GGA-PBE gives VNbC2 (P4/mmm) a ρ_calc of 6.787 g cm⁻³ and a ⟨d_NN⟩ of 2.167 angstrom. PBE+D3(BJ) predicts that orthorhombic B2NAs (Amm2) has a ρ_calc of 3.613 g cm⁻³, a ⟨d_NN⟩ of 1.582 angstrom, a unit-cell edge length a of 2.909 angstrom, a b of 6.722 angstrom, a c-axis length of 5.197 angstrom and a mean As-site bond distance (CN = 3) of 1.901 angstrom. GGA-PBE gives HfGeO4 (I41md) a ρ_calc of 7.665 g cm⁻³, a ⟨d_NN⟩ of 1.935 angstrom, a unit-cell edge length a of 6.634 angstrom, a c-axis length of 6.205 angstrom and a mean Ge-site bond distance (CN = 6) of 1.957 angstrom. GGA-PBE gives orthorhombic TlGaSe2 (thallium gallium selenide) (I222) a ρ_calc of 6.540 g cm⁻³, a ⟨d_NN⟩ of 2.717 angstrom, a unit-cell edge length a of 6.780 angstrom, a b of 7.912 angstrom, a c-axis length of 8.180 angstrom and a Tl-site bond distance averaged over the first neighbor shell of 3.223 angstrom. As measured, TlGaSe2 (C2/c) has a density of 6.34 g/cm³ (single crystal, 293 K). GGA-PBEsol gives rhombohedral Mg2SnGeO6 (R3) a ρ_calc of 5.373 g cm⁻³, a ⟨d_NN⟩ of 1.958 angstrom, a unit-cell edge length a of 5.136 angstrom, a c-axis length of 13.63 angstrom and a mean Mg-site bond distance (CN = 3) of 2.032 angstrom. GGA-PBEsol gives cubic Fe4P (iron phosphide) (Pm-3m) a ρ_calc of 6.205 g cm⁻³, a ⟨d_NN⟩ of 2.211 angstrom, a unit-cell edge length a of 4.083 angstrom and a mean P-site bond distance (CN = 6) of 2.042 angstrom. Experimentally, Fe4P (amorphous) has a density of 7.1 g/cm³. r²SCAN predicts that hexagonal SnSiO4 (P-6m2) has a ρ_calc of 2.626 g cm⁻³, a ⟨d_NN⟩ of 1.681 angstrom, a unit-cell edge length a of 5.735 angstrom, a c-axis length of 9.359 angstrom and a mean Sn-site bond distance (CN = 4) of 1.904 angstrom. PBE+D3(BJ) predicts that hexagonal ScNbSe2Te2 (P-6m2) has a ρ_calc of 6.197 g cm⁻³, a ⟨d_NN⟩ of 2.728 angstrom, a unit-cell edge length a of 3.739 angstrom, a c-axis length of 12.20 angstrom and a mean Nb-site bond distance (CN = 6) of 2.802 angstrom.